Simulation summary

Crystal & Functional & Remark & lg(k_des/s⁻¹) at T = 200 °C & lg(k_des/s⁻¹) at T = 300 °C & lg(k_des/s⁻¹) at T = 400 °C \\
\hline
Mo(CO)6/Mo(321) & detailed balance with unit sticking on r2SCAN+rVV10//rev-vdW-DF2 & the same calculation in rev-vdW-DF2 missed its lab check on binding energies; some starts fell apart, so it may be short-lived & -44.5 & -33.2 & -25.3 \\